Calculated properties

When SmRh$_{3}$B$_{2}$ (P6/mmm, #191) is calculated with r²SCAN (remark: 4f moments left out), the total magnetic moment per atom is 0.0 μB per atom. When Y$_{2}$MgGe$_{2}$ (P4/mbm, #127) is calculated with r²SCAN, the total magnetic moment per atom is 0.0 μB per atom. When ZrCoAs (Pnma) is calculated with r²SCAN (remark: the magnetic order is undecided), the total magnetic moment per atom is 0.0 μB per atom. When CaSi2 (I41/amd) is calculated with r²SCAN, the total magnetic moment per atom is 0.0 μB per atom. When TbZrP$_{2}$ (R$\bar{3}$m, #166) is calculated with r²SCAN (remark: 4f moments left out), the total magnetic moment per atom is 0.0 μB per atom. When La2ThTe3 (I4/mmm) is calculated with r²SCAN+rVV10, the total magnetic moment per atom is 0.0 μB per atom. We ran r²SCAN on YbHCl (P4/nmm) and found that its total magnetic moment per atom is 0.0 μB per atom. We ran r²SCAN on monoclinic Ni3ZnB2 (C2/m) and found that its total magnetic moment per atom is 0.0 μB per atom. When potassium metathiosilicate (C2/m, #12) is calculated with r²SCAN+rVV10, the total magnetic moment per atom is 0.0 μB per atom. When KZnP (P2$_{1}$3, #198) is calculated with r²SCAN, the total magnetic moment per atom is 0.0 μB per atom. When BaGaSnH (P3m1, #156) is calculated with r²SCAN+rVV10, the total magnetic moment per atom is 0.0 μB per atom. We ran r²SCAN+rVV10 on TlCu$_{3}$Se$_{2}$ (C2/m, #12) and found that its total magnetic moment per atom is 0.0 μB per atom. We ran r²SCAN on Ba$_{2}$Pd$_{2}$Al (Fdd2, #43) and found that its total magnetic moment per atom is 0.0 μB per atom. When Sr2InTaO6 (P21/c) is calculated with r²SCAN, the total magnetic moment per atom is 0.0 μB per atom. When Cu3Au-type Pt$_{3}$Cd is calculated with GGA-PBE, the total magnetic moment per atom is 0.0 μB per atom. When LuCl3 (Cmcm) is calculated with r²SCAN+rVV10, the total magnetic moment per atom is 0.0 μB per atom.